[LAK on r²SCAN geometries] amorphous InGaZnO4, O atom (bonded to 1 In, 1 Ga and 1 Zn; 3.60 Å from the defect) at an O vacancy (charge +2; the missing O was bonded to 1 In, 2 Ga and 1 Zn; nearest metals Ga at 2.3 Å, In at 2.4 Å, Ga at 2.5 Å, Ga at 2.8 Å and Zn at 2.9 Å) (remark: such values missed their lab check; a learned potential made the glass): quadrupole coupling C_Q of ¹⁷O = 4.39 MHz